According to rVV10, Br2P2PtZr (Pm) has a cell length a of 6.038 Å, a b of 3.690 Å, a cell length c of 6.258 Å, a density of 6.059 g/cm3, a mean NN distance of 2.543 Å and a conventional-cell β of 93.05 degrees.
According to PBEsol, Al2Ga3InN6 (Cm) ((010)-plane biaxial strain: +3%) has a cell length a of 17.28 Å, a b of 3.152 Å, a cell length c of 5.362 Å, a density of 5.254 g/cm3, a mean NN distance of 1.955 Å and a min. Ga–1NN distance of 1.946 Å.
According to PBEsol, Pd2GeSi (P21) (+1.5% biaxial strain in the (100) plane) has a cell length a of 4.869 Å, a b of 4.776 Å, a cell length c of 5.230 Å, a density of 8.607 g/cm3, a mean NN distance of 2.488 Å and a min. Pd–1NN distance of 2.447 Å.
According to PBE+D3(BJ), PtSe4V (C2/m) ((100)-plane biaxial strain: +1.2%) has a cell length a of 12.31 Å, a b of 3.598 Å, a cell length c of 6.373 Å, a density of 7.696 g/cm3, a mean NN distance of 2.516 Å and a min. Pt–1NN distance of 2.523 Å.
According to PBE, N2NbV (P3m1) (-1% [1-100] uniaxial strain) has a cell length a of 3.088 Å, a cell length c of 5.732 Å, a density of 5.980 g/cm3, a mean NN distance of 1.908 Å, a min. V–1NN distance of 1.840 Å and a distance from V to its farthest first-shell neighbor of 1.945 Å.
According to LDA, defect chalcopyrite CdAl2Te4 (I-4) has a cell length a of 6.041 Å, a cell length c of 11.69 Å, a density of 5.268 g/cm3, a mean NN distance of 2.634 Å, a min. Al–1NN distance of 2.610 Å and a distance from Al to its farthest first-shell neighbor of 2.619 Å. Experimentally, it has a = 6.011, c = 12.21 Å (defect chalcopyrite (uncertain), 298 K) and a density of 5.1 g/cm³ (defect chalcopyrite (uncertain)).
At the PBEsol level, ordered Cd0.5Zn0.5S (P-4m2) (P = 3 GPa) shows a cell length a of 3.875 Å, a cell length c of 5.599 Å, a density of 4.777 g/cm3, a mean NN distance of 2.350 Å, a min. Zn–1NN distance of 2.307 Å and a distance from Zn to its farthest first-shell neighbor of 2.307 Å.
At the PBEsol level, GaBO2S (Ima2) shows a cell length a of 4.783 Å, a b of 9.012 Å, a cell length c of 6.191 Å, a density of 3.599 g/cm3, a mean NN distance of 1.668 Å and a min. B–1NN distance of 1.367 Å.
According to rVV10, chromium disulfide (CrS2) (P-3m1) has a cell length a of 3.372 Å, a cell length c of 5.388 Å, a density of 3.633 g/cm3 and a mean NN distance of 2.370 Å.
At the PBEsol level, covellite cupric sulfide shows a cell length a of 3.743 Å, a cell length c of 16.18 Å, a density of 4.851 g/cm3 and a mean NN distance of 2.175 Å. In the lab, it shows a = 3.792, c = 16.34 Å (covellite, 298 K, X-ray diffraction) and a density of 4.7 g/cm³ (covellite, specific gravity of mineral).
According to r2SCAN, NaCrSe2 (R-3m) (+3% biaxial strain in the (0001) plane) has a cell length a of 3.871 Å, a cell length c of 19.82 Å, a density of 4.513 g/cm3, a mean NN distance of 2.696 Å, a min. Se–1NN distance of 2.601 Å and a distance from Se to its farthest first-shell neighbor of 2.601 Å. As measured, unstrained NaCrSe2 (α-NaFeO2 type, R-3m) has a = 3.708 Å (hexagonal axes).
At the PBEsol level, GeSi4C4Sn (Imm2) (-1.5% biaxial strain in the (001) plane) shows a cell length a of 3.222 Å, a b of 3.224 Å, a cell length c of 24.62 Å, a density of 4.566 g/cm3, a mean NN distance of 1.967 Å and a min. Sn–1NN distance of 2.127 Å.